Computed values

We ran PET-MAD-S 1.6 (machine-learned potential) on Ba2Ag2SeTeF2 in P4mm (-1.5% biaxial strain in the (100) plane) and found that its softest optical mode frequency at q = 0 (negative if unstable) is 52.86 cm⁻¹.

We ran PET-OMat-S (machine-learned potential) on intermetallic RhCuGa2 in I-4m2 (on the lattice of CoCuGa2) and found that its softest optical mode frequency at q = 0 (negative if unstable) is 103.2 cm⁻¹.

When lutetium copper oxide (LuCuO2) in R-3m (-1% biaxial strain in the (10-10) plane) is calculated with DFT-HSE06, the softest optical mode frequency at q = 0 (negative if unstable) is 114.5 cm⁻¹.

We ran DFT-PBEsol on ZrIrCoAl in F-43m and found that its softest optical mode frequency at q = 0 (negative if unstable) is 165.4 cm⁻¹.